DFT results

Crystal & Symmetry & Method & Remark & Energy of mixing ΔE_mix (reference states: Fe3Co2Ni and Fe3Co2Pd, both in space group Cmmm) [meV/atom] \\
\hline
monoclinic Fe-Co-Ni-Pd compound Fe6Co4NiPd & C2/m & PBEsol & doubtful: the cell and its end members may not have kept one structure & 9.602 \\